With MACE-MPA-0 (machine-learned potential), we obtain for a V_Ti× center in CsCl-type TiZn (32-atom cell, Zn-rich) a formation enthalpy of 1.25 eV.
Calculations on a V_Al× center (next to 11 Al and 1 Cu) in monoclinic CuAl6 [#12] (28-atom cell, Cu-rich) with LDA (remark: doubtful: it includes the strain energy of another functional's geometry) yield a formation enthalpy of 0.76 eV.
Calculations on an O_i× center in hexagonal CaSeO4 [#180] (36-atom cell, from the pure elements) with MACE-MPA-0 (machine-learned potential) yield a formation enthalpy of 1.63 eV.
Calculations on a Zn_Mg× center in trigonal MgZn2Se3 [#156] (24-atom cell, from the pure elements) with LDA (remark: doubtful: it includes the strain energy of another functional's geometry) yield a formation enthalpy of 1.01 eV.
With SCAN, we obtain for a V_Pb× center in cubic KPb2 [#227] (24-atom cell, K-rich) (remark: doubtful: it includes the strain energy of another functional's geometry) a formation enthalpy of 0.52 eV.
Calculations on an Al_Mo× center (next to 12 Al) in tetragonal Mo2CuAl5 [#123] (32-atom cell, from the pure elements) with MACE-MPA-0 (machine-learned potential) yield a formation enthalpy of 1.31 eV.
With GGA-PBEsol, we obtain for an Al_In× center (site 2 of 3) in orthorhombic In5AlSb6 [#25] (24-atom cell, from the pure elements) a formation enthalpy of -0.04 eV.
With r2SCAN+rVV10, we obtain for a neutral Bi-on-Sb antisite (site 2 of 3) in BiSb3Se2Te4 [Cm] (30-atom cell, from the pure elements) (remark: doubtful: it includes the strain energy of another functional's geometry) a formation enthalpy of -0.32 eV.
With r²SCAN, we obtain for a neutral Al vacancy (site 3 of 3) in Na7Al3O8 [P-1] (36-atom cell, from the pure elements) a formation enthalpy of 12.18 eV.
With PET-MAD-S 1.6 (machine-learned potential), we obtain for a neutral Ga vacancy (next to 3 As and 1 P) in Ga4N2PAs [P3m1] (32-atom cell, from the pure elements) a formation enthalpy of 1.29 eV.
With r²SCAN, we obtain for a neutral Si-on-Ge antisite (site 1 of 3) in Ge3Si3N8 [Cc] (28-atom cell, from the pure elements) a formation enthalpy of -2.44 eV.
With GGA-PBE, we obtain for a Cu_i× center in trigonal NbWSe3Te [#156] (24-atom cell, from the pure elements) (remark: doubtful: it includes the strain energy of another functional's geometry) a formation enthalpy of 0.73 eV.
Calculations on a V_W× center in cubic TaW [#221] (32-atom cell, W-rich) with PET-MAD-S 1.6 (machine-learned potential) yield a formation enthalpy of 2.56 eV.
With LDA, we obtain for a Sn_Zn× center (site 2 of 2) in rhombohedral ordered ZnSn0.5Ge0.5O3 [#146] (40-atom cell, from the pure elements) (remark: doubtful: it includes the strain energy of another functional's geometry) a formation enthalpy of 1.68 eV.
Calculations on a H_i× center in hexagonal ordered NbS0.5Se1.5 [#187] (36-atom cell, from the pure elements) with r²SCAN (remark: doubtful: it includes the strain energy of another functional's geometry) yield a formation enthalpy of -0.68 eV.
With revPBE+D3(BJ), we obtain for a V_Cl× center in demicheleite-(Cl) (BiSCl) (24-atom cell, from the pure elements) (remark: doubtful: it includes the strain energy of another functional's geometry) a formation enthalpy of 3.01 eV.
With r²SCAN, we obtain for a V_Si× center (next to 4 Ir, 2 Si and 3 Ti) in orthorhombic TiIrSi2 [#26] (32-atom cell, from the pure elements) a formation enthalpy of 0.28 eV.
With SevenNet-l3i5 (machine-learned potential), we obtain for a V_Sb× center (site 2 of 3) in monoclinic BiSb3Te6 [#8] (30-atom cell, from the pure elements) a formation enthalpy of 1.11 eV.
Calculations on a V_N× center (next to 6 Zr) in rhombohedral Hf2Zr2N3 [#160] (28-atom cell, from the pure elements) with PET-OMAD-S (machine-learned potential) yield a formation enthalpy of 4.03 eV.
With PBE+D3(BJ), we obtain for a Re_Mo× center (site 1 of 2) in orthorhombic WMo2ReSe8 [#25] (24-atom cell, from the pure elements) a formation enthalpy of 1.64 eV.
With r2SCAN+D3(BJ), we obtain for a neutral Rh-on-Na antisite in Na2LiRh3O6 [C2/m] (36-atom cell, from the pure elements) (remark: doubtful: it includes the strain energy of another functional's geometry) a formation enthalpy of 4.89 eV.
With r²SCAN, we obtain for a B_i× center in rhombohedral Al5BN6 [#146] (48-atom cell, from the pure elements) (remark: doubtful: it includes the strain energy of another functional's geometry) a formation enthalpy of 4.70 eV.
Calculations on a neutral W vacancy in NbWO4 [Cmmm] (24-atom cell, from the pure elements) with LDA yield a formation enthalpy of 1.79 eV.
With PBE+D3(BJ), we obtain for a S_In× center (next to 1 In, 1 Se and 2 Te) in trigonal ordered In0.5Ga0.5S0.5Te0.25Se0.25 [#157] (24-atom cell, from the pure elements) a formation enthalpy of 1.10 eV.